crystal  symmetry  system  method  conduction-band effective mass [m_0]
Cs2Tl2Br3Cl3  Fmm2  -1.6% uniaxial strain along [010]  r²SCAN+D4  0.27
YSc2Al3N6  C2/m  -1% biaxial strain in the (001) plane  GGA-PBEsol  0.34